Computed values

With r²SCAN, we obtain for Ba<sub>2</sub>Zr<sub>6</sub>O<sub>13</sub> (C2/m, #12) a field gradient Vzz (Ba) of 9.53 ×10²¹ V/m², a field gradient's asymmetry (Ba) of 0.60, a quadrupole coupling size (Ba) of 54.4 MHz and a highest NQR line (Ba) of 28.7 MHz.

With r²SCAN, we obtain for Ca3Co4Ge4 (I-43m) a field gradient Vzz (Ca) of -5.78 ×10²¹ V/m², a field gradient's asymmetry (Ca) of 0.00, a quadrupole coupling size (Ca) of 5.71 MHz, a highest NQR line (Ca) of 1.22 MHz, a field gradient Vzz (Co) of 0.58 ×10²¹ V/m² and a field gradient's asymmetry (Co) of 0.00.

With r²SCAN+rVV10, we obtain for TlCuSbTe<sub>3</sub> (P2<sub>1</sub>/m, #11) a field gradient Vzz (Tl) of -2.73 ×10²¹ V/m², a field gradient's asymmetry (Tl) of 0.49, a field gradient Vzz (Cu) of 2.55 ×10²¹ V/m², a field gradient's asymmetry (Cu) of 0.54, a quadrupole coupling size (Cu) of 13.6 MHz and a highest NQR line (Cu) of 7.10 MHz.

Calculations on Y<sub>2</sub>Pd<sub>4</sub>Ga<sub>3</sub>Sn (P-4m2, #115) with r²SCAN yield a field gradient Vzz (Y) of 4.01 ×10²¹ V/m², a field gradient's asymmetry (Y) of 0.18, a field gradient Vzz (Sn) of -9.74 ×10²¹ V/m² and a field gradient's asymmetry (Sn) of 0.00.

With r²SCAN, we obtain for MgBeS2 (P-4m2) a field gradient Vzz (Mg) of -1.19 ×10²¹ V/m², a field gradient's asymmetry (Mg) of 0.00, a quadrupole coupling size (Mg) of 5.74 MHz, a highest NQR line (Mg) of 1.72 MHz, a field gradient Vzz (Be) of 0.136 ×10²¹ V/m² and a field gradient's asymmetry (Be) of 0.00.

Calculations on Sr<sub>3</sub>BCNCl<sub>2</sub> (Pnma, #62) with r²SCAN yield a field gradient Vzz (B) of -3.32 ×10²¹ V/m², a field gradient's asymmetry (B) of 0.02, a quadrupole coupling size (B) of 3.25 MHz, a highest NQR line (B) of 1.63 MHz, a field gradient Vzz (C) of -1.62 ×10²¹ V/m² and a field gradient's asymmetry (C) of 0.23.

Calculations on NaOH (Pbcm, #57) with r²SCAN yield a field gradient Vzz (Na) of -0.33 ×10²¹ V/m², a field gradient's asymmetry (Na) of 0.20, a quadrupole coupling size (Na) of 0.836 MHz, a highest NQR line (Na) of 0.421 MHz, a field gradient Vzz (O) of 13.8 ×10²¹ V/m² and a field gradient's asymmetry (O) of 0.01.

Calculations on YPt6Zn (P4/mmm) with r²SCAN yield a field gradient Vzz (Y) of -0.95 ×10²¹ V/m², a field gradient's asymmetry (Y) of 0.00, a field gradient Vzz (Zn) of -0.43 ×10²¹ V/m², a field gradient's asymmetry (Zn) of 0.00, a quadrupole coupling size (Zn) of 1.25 MHz and a highest NQR line (Zn) of 0.376 MHz.